Fe₃Al₁₃ in R3c, no. 161 by DFT-r2SCAN => majority-minus-minority spin polarisation of the current 0.00 %, minimum plasma energy ħω_p over all directions 1.67 eV, largest plasma energy ħω_p along any direction 2.40 eV, ρλ product 32.7 10⁻¹⁶ Ω m², resistivity × electron MFP, best axis 22.2 10⁻¹⁶ Ω m², ρλ along the worst axis 42.9 10⁻¹⁶ Ω m²
RuAl₆ in Cmcm, no. 63 by DFT-r2SCAN => majority-minus-minority spin polarisation of the current 0.00 %, minimum plasma energy ħω_p over all directions 1.86 eV, largest plasma energy ħω_p along any direction 4.15 eV, ρλ product 25.2 10⁻¹⁶ Ω m², resistivity × electron MFP, best axis 17.2 10⁻¹⁶ Ω m², ρλ along the worst axis 66.5 10⁻¹⁶ Ω m²
LiPr₃Rh₃ in Cmcm, no. 63 by DFT-r2SCAN => majority-minus-minority spin polarisation of the current 0.00 %, minimum plasma energy ħω_p over all directions 2.39 eV, largest plasma energy ħω_p along any direction 3.30 eV, ρλ product 20.5 10⁻¹⁶ Ω m², resistivity × electron MFP, best axis 15.8 10⁻¹⁶ Ω m², ρλ along the worst axis 29.0 10⁻¹⁶ Ω m²
CuBe in Pm-3m by DFT-r2SCAN => majority-minus-minority spin polarisation of the current 0.00 %, minimum plasma energy ħω_p over all directions 9.73 eV, largest plasma energy ħω_p along any direction 9.73 eV, ρλ product 6.3 10⁻¹⁶ Ω m², resistivity × electron MFP, best axis 6.3 10⁻¹⁶ Ω m², ρλ along the worst axis 6.3 10⁻¹⁶ Ω m²
LiNi5Ge3 in P63/mcm by DFT-r2SCAN => majority-minus-minority spin polarisation of the current 0.00 %, minimum plasma energy ħω_p over all directions 3.87 eV, largest plasma energy ħω_p along any direction 4.68 eV, ρλ product 11.5 10⁻¹⁶ Ω m², resistivity × electron MFP, best axis 11.1 10⁻¹⁶ Ω m², ρλ along the worst axis 12.3 10⁻¹⁶ Ω m²
Rh₃Cu₂ in R3̄m, no. 166 by DFT-r2SCAN => majority-minus-minority spin polarisation of the current 2 %, minimum plasma energy ħω_p over all directions 5.20 eV, largest plasma energy ħω_p along any direction 6.94 eV, ρλ product 6.1 10⁻¹⁶ Ω m², resistivity × electron MFP, best axis 5.6 10⁻¹⁶ Ω m², ρλ along the worst axis 7.3 10⁻¹⁶ Ω m²
Sc₄FeAl₃ in P4/mmm, no. 123 by DFT-r2SCAN => majority-minus-minority spin polarisation of the current 25 %, minimum plasma energy ħω_p over all directions 2.70 eV, largest plasma energy ħω_p along any direction 3.57 eV, ρλ product 19.3 10⁻¹⁶ Ω m², resistivity × electron MFP, best axis 16.4 10⁻¹⁶ Ω m², ρλ along the worst axis 30.0 10⁻¹⁶ Ω m²
Ca₂Rh₁₂Ge₇ in P6̄, no. 174 by DFT-r2SCAN => majority-minus-minority spin polarisation of the current 0.00 %, minimum plasma energy ħω_p over all directions 1.82 eV, largest plasma energy ħω_p along any direction 2.27 eV, ρλ product 30.8 10⁻¹⁶ Ω m², resistivity × electron MFP, best axis 21.2 10⁻¹⁶ Ω m², ρλ along the worst axis 39.8 10⁻¹⁶ Ω m²